Calculated properties

Sr2PtI2 (P-3m1); r2SCAN+rVV10; density: 5.55 g/cm³; energy above competing phases: 143 meV/atom; cohesive energy: 3.94 eV/atom
Ca2Os2O7 (Fd-3m); HSE06 hybrid DFT; largest atomic moment: 1.29 μB; magnetisation: 0.00 T; lead of parallel spins over the best other order: -188 meV per magnetic atom